Simulation summary

DFT (LDA) gives Ge$_3$Bi$_2$Se$_6$ in R3m (at 2 GPa) a mean density of states in a window of roughly ±0.4 eV centred on E$_F$ of 0.210 states/eV per atom.
SevenNet-l3i5+D3(BJ) (machine-learned potential) predicts that C$_{16}$H$_{15}$ in P-1 has a lowest optical-branch frequency at the BZ center (negative for an imaginary mode) of 12.28 1/cm.
HSE06+D3(BJ) predicts that Mg$_2$TeCl$_2$ in P-3m1 has a ΔH$_f$ of -1.57 eV atom⁻¹.
rev-vdW-DF2 predicts that ZrMo$_2$O$_8$ (zirconium molybdate) in P-3m1 (at 3 GPa) has a harmonic average of the effective mass of holes over crystal directions of 2.297 m_0.
DFT-HSE06 gives TiNi$_2$Al$_5$ in I4/mmm a calculated bandgap energy of 0.00 eV.
DFT-PBEsol predicts that YFe$_2$C$_2$ in I4/mmm has a mean atomic volume of 11.0 Å³/atom.
DFT-PBEsol predicts that ScAgCu$_4$ in F-43m has a bulk modulus of 137 GPa.
DFT-PBEsol predicts that Cu$_5$Ga in Cmmm has a ΔH$_f$ of -0.08 eV atom⁻¹.
DFT-PBEsol gives HfTi3Sn2 in P-6m2 a mean density of states in a window of roughly ±0.4 eV centred on E$_F$ of 0.885 states/eV per atom.
DFT-HSE06 predicts that Lu$_2$S$_3$ (lutetium sulfide) in Pnma (+1% [001] uniaxial strain) has a calculated direct gap E$_g$,dir of 1.554 eV.
HISS predicts that MgAt2 in I-42d has an elastic tensor component C$_{13}$ of 5.33 GPa, an elastic tensor component C$_{33}$ of 10.11 GPa, an elastic tensor component C$_{44}$ of 6.09 GPa, an isotropic Poisson ratio (VRH) of 0.226, a longitudinal sound speed in the polycrystalline material of 1.314 km/s and a S-wave velocity of the polycrystalline material of 0.782 km/s.
DFT-PBEsol predicts that Mo$_4$TaN$_4$ in I4/m has a mean atomic volume of 10.6 Å³/atom.
SCAN predicts that Zr$_5$TaSi$_4$ in P4/m (remark: doubtful: it includes the strain energy of another functional's geometry) has a ΔH$_f$ of -0.88 eV atom⁻¹.
DFT-PBEsol predicts that Co2Ga3 in P-3m1 (+1% uniaxial strain along [0001]) has a mean atomic volume of 13.5 Å³/atom.
DFT-HSE06 gives rhombohedral KNaLiAu3P2 in R3m (remark: doubtful) a reflectance R at λ = 589 nm of 43.60 % and an extinction coefficient at 589 nm of 2.290.
Stillinger-Weber (force field) gives Cd8SeTe7 in R3m an elastic tensor component C$_{44}$ of 19.10 GPa, an isotropic Poisson ratio (VRH) of 0.294, a longitudinal sound speed in the polycrystalline material of 3.499 km/s, a S-wave velocity of the polycrystalline material of 1.889 km/s and a θ$_D$ from elastic constants of 195.4 K.